{"formula": "α-quartz SiO2", "sg": "P3221", "case": "Mg on Si's site next to interstitial K, charge 0, spin 1/2, about C1 symmetry, nucleus: O with 2 Si at 1.64 to 1.66 Å and 1 K at 2.77 Å, 5.01 Å from the atom with the most spin", "xc": "PBEsol on HSE06 geometries", "remark": "HSE06, which gave the structure, may spread the hole too far", "isotropic hyperfine parameter a for ¹⁷O [MHz]": -7.97, "anisotropic ¹⁷O hyperfine coupling constant b (A∥ = a + 2b) [MHz]": -2.38, "electric quadrupole interaction constant eQV_zz/h of O-17 [MHz]": -5.36, "atomic spin population (Voronoi partitioning) [electrons]": 0.014}